## amorphous 1:4:1 indium-gallium-zinc oxide, Ga atom (bonded to 4 O; 3.72 Å from the defect) at interstitial H (charge -1; as a hydroxyl; nearest metals In at 2.4 Å, Ga at 2.5 Å, Ga at 2.7 Å, In at 2.8 Å and In at 2.8 Å)
r2SCAN meta-GGA results
remark: such values missed their lab check; a learned potential made the glass; metals trap two of the electrons, and in HSE06 such forms are almost never as stable as charge +1; includes a lasting rearrangement of the glass
quadrupole interaction constant C_Q of the ⁷¹Ga nucleus: -12.4 MHz
EFG tensor asymmetry: 0.60